1. Cu$_2$HfSe$_3$ [C2/m], hydrogen interstitial ($\mathrm{H_{i}}$): DD-RSH-CAM trap level E$_t$ − E$_v$ (+1/-1) 1.12 eV, trap depth E$_c$ − E$_t$ (+1/-1) 0.34 eV